DFT results

Sc2MgAl (Fm-3m) by DFT (r2SCAN) => density 2.82 g/cm³, energy above competing phases -18 meV/atom, cohesive energy 3.64 eV/atom, states at Fermi level 0.61 per eV per atom
Pr2O2Se (Amm2) by DFT-PBE => density 6.00 g/cm³, energy above competing phases 38 meV/atom; vs experimental value: Pr2O2Se (hexagonal, P-3m1): density 6.65 g/cm³